Calculated properties

compound; case; method; remark; net Ru deposition per ALD cycle at 200 °C [atoms/nm²]
thermal ALD of Ru on Ru(10-15) using Ru(DMPD)(EtCp) followed by H2O; doses: 10 Pa for 2 s then 100 Pa for 10 s, with 5 s purges, dmpd: 2,4-dimethylpentadienyl; a mean-field microkinetic model on rev-vdW-DF2 (worse than guessing on published processes); "this model missed its lab check; every site acts as a step edge in the model; the precursor already loosens a ligand as it lands; the model has no sink for the precursor's carbon, so any that stays limits growth; no growth of Ru; that may be false, as this functional puts deposition too far uphill"; 0.00